Computed values

Compound, Symmetry, System, Method, Remark, Result
amorphous InGaZnO_x (In/Ga/Zn molar ratio 4/1/1), -, "O atom (bonded to 2 In, 1 Ga and 1 Zn; to 3 In and 1 Zn without the defect; 1.79 Å from the defect) at interstitial H (charge -1; as a hydroxyl; nearest metals In at 2.4 Å, Zn at 2.5 Å, In at 2.5 Å, In at 2.8 Å and In at 2.9 Å)", DFT (r2SCAN), "not checked against measurements; a learned potential made the glass; metals trap two of the electrons, and in HSE06 such forms are almost never as stable as charge +1; includes a lasting rearrangement of the glass; without the cell's charged background, about 0.2 eV higher per unit of positive charge; with the core hole its sign may differ", "initial-state ΔBE(O 1s) vs. the O mean in the defect-free film -0.17 eV; O 1s binding energy shift in the initial-state approximation, relative to the same atom without the defect -0.22 eV"
α-quartz SiO2, P3_221, "C_{O}, lowest-energy configuration for each charge state", hybrid DFT (HSE06), the supercell may bias an open shell's anisotropy; not checked against measurements, "CTL (-1/-2) referenced to the valence band edge, cell volume changed hydrostatically by -1.5% 5.649 eV; CTL (-1/-2) referenced to the valence band edge, cell volume changed hydrostatically by +1.5% 5.687 eV; CTL (-1/-2) referenced to the valence band edge, -2% in-plane biaxial strain on (001) 5.605 eV; CTL (-1/-2) referenced to the valence band edge, +2% in-plane biaxial strain on (001) 5.727 eV; (-1/-2) charge transition level above the VBM at -1% strain under uniaxial stress along [100], most favorable defect orientation 5.640 eV; (-1/-2) charge transition level above the VBM at +1% strain under uniaxial stress along [100], most favorable defect orientation 5.667 eV"
gaseous ZrF4(PH3), -, name: tetrafluoro(phosphine)zirconium, ωB97M-V without VV10//ωB97X-D3(BJ), -, permanent electric dipole moment 4.31 D
amorphous InGaZnO_x (In/Ga/Zn molar ratio 10/1/1), -, "In atom (neighbours O at 2.13, 2.16, 2.23, 2.23 and 2.51 Å; H at 1.85 Å; nearest metal In at 3.27 Å; 1.85 Å from the defect) at an O vacancy holding one H (charge -1; as H on metal; the missing O was bonded to 3 In; nearest metals In at 2.1 Å, In at 2.1 Å, In at 3.1 Å, In at 3.6 Å and Ga at 3.7 Å)", DFT (r2SCAN), "not checked against measurements; a learned potential made the glass; it may ionize in a larger cell; metals trap two of the electrons, and in HSE06 such forms are almost never as stable as charge +1; includes a lasting rearrangement of the glass; without the cell's charged background, about 0.2 eV higher per unit of positive charge; with the core hole its sign may differ", "initial-state ΔBE(In 1s) vs. the In mean in the defect-free film 0.12 eV; In 1s binding energy shift in the initial-state approximation, relative to the same atom without the defect 0.18 eV"
OH-terminated amorphous Al2O3 (7.2 OH nm⁻²), -, "Mo(CO)6 adsorbed on a full inhibitor layer of 1,2,4-triazole (bound by triazole + OH* → C2H2N3* + H2O; 2.7 per nm²), less one molecule per cell,, 1.11 nm² surface unit cell", transition-state theory on optB88-vdW//r2SCAN+rVV10, not checked against measurements; one patch of a glass that a learned potential made; the slab has a lower form; with estimated vibrations, Arrhenius E_a for molecular desorption at 250 °C 0.64 eV; log10(k_des/s⁻¹) for molecular desorption at 150 °C 8.7; log10(k_des/s⁻¹) for molecular desorption at 250 °C 10.2; log10(k_des/s⁻¹) for molecular desorption at 350 °C 11.2
gaseous BH3(SMe2), -, name: (dimethyl sulfide)trihydridoboron, ωB97M-V without VV10//ωB97X-D3(BJ), -, permanent electric dipole moment 4.65 D
Σ19 (331)[1-10] symmetric tilt grain boundary in fcc Au, -, -, PBEsol + Landauer transport, the same calculation in r2SCAN missed its lab check, "RA 0.336 fΩ m²; average reflection probability R 22.9 %; area-normalised Landauer conductance, G/A 0.6832 ×10¹⁵ S/m²"
otherwise bromine-covered silicon (001)-(2×1) surface, -, "reaction Ge2H6(g) → GeH3* + GeH3* (dissociative adsorption) at the two atoms of one dimer (bare Si and bare Si), surface cell area 2.36 nm²", r2SCAN+rVV10, not checked against measurements, adsorption energy of the reactant before it reacts (negative values mean binding) -0.74 eV; energy change on going from the separated reactants to the product -2.51 eV
"Ru adatom (single) on Ru(0001), top layer Ru_3Zn in composition", -, -, DFT (PBEsol), the added element's arrangement is assumed, "shortest interatomic distance to Ru at the equilibrium adsorption site (lowest in energy) 2.35 Å; vertical adatom height in the most favourable adsorption site, referenced to the clean surface's outermost atom 1.38 Å; Bader charge at the most stable site -0.07 e; unsigned Hirshfeld spin moment of the adatom in its ground-state adsorption site 0.00 μB"
"thermal-mode ALD Mo on Mo(110) (precursor: MoBr4, co-reactant: HCOOH)", -, "doses: 10 Pa for 2 s then 100 Pa for 10 s, with 5 s purges", a mean-field microkinetic model on rev-vdW-DF2 (worse than guessing on published processes), "this model missed its lab check; no growth of Mo; that may be false, as this functional puts deposition too far uphill", net Mo GPC at 400 °C 0.046 atoms/nm²
gaseous MoMeF, -, name: fluoro(methyl)molybdenum, B2GP-PLYP-D3(BJ)//ωB97X-D3(BJ), not checked against measurements; spin-contaminated, VEA 0.56 eV
H2O/amorphous InGaZnO4 adsorption system with a bare substrate, -, "molecular adsorption, coverage 0.86 nm⁻²", r2SCAN+rVV10, "one small patch, and a learned potential made the glass; at best metastable, as a reacted form is lower in r2SCAN+rVV10", "minimum O-Zn distance between adsorbate O and surface Zn 2.03 Å; shortest H···O hydrogen-bond distance in O-H···O, adsorbate as donor 1.55 Å; largest adsorption-induced change in O-H bond length 0.074 Å"
the aqueous equilibrium [Hf(OH)6]²⁻ + Cl⁻ + H⁺ ⇌ [HfCl(OH)5]²⁻ + H2O, -, -, r2SCAN-D4/SMD//B3LYP-D4 with no outer waters and a literature proton hydration energy, "not checked against measurements, and ωB97M-V/SMD's mean absolute error on binding constants is 8.1 log units", decimal logarithm of the equilibrium constant K at 25 °C 15.5
aqueous Si(OH)3-OPO(OH)2, -, before any attack on the bond shown by the dash, B3LYP-D4/C-PCM, -, interatomic distance r(Si-O) for the bond to the departing group 1.662 Å
wurtzite AlN, P63mc, "C on Al's site, charge -1, C relaxed off the site", DFT (r2SCAN), -, closest C···N contact distance among N atoms adjacent to C or to its site before relaxation 1.58 Å; radial force constant for the shortest C–N contact (counting N atoms neighbouring C or its unrelaxed site) 3.8 eV/Å²; d(C–N) for the 2nd–3rd closest N neighboring C or its starting site 1.60 Å; C–N stretching force constant for the 2nd to 3rd nearest N atoms among the neighbors of C and of its initial site 3.7 eV/Å²; distance r(C–Al) to the 2 nearest Al atoms adjacent to C or to its site before relaxation 2.22 Å; C–Al stretching force constant for the 2 nearest Al atoms among the neighbors of C and of its initial site 3.5 eV/Å²
magnesium on the indium site near the interface of a-Al2O3 on a-In3GaZn2O8, -, "depth in a-In3GaZn2O8 = 2.4 Å, relative to interface 1", HISS, one site in one model; a metastable level in HSE06; the same calculation in HSE06 missed its lab check, "trap energy E_T − E_V for the 0/-1 transition, with respect to the a-In3GaZn2O8 valence band 1.43 eV"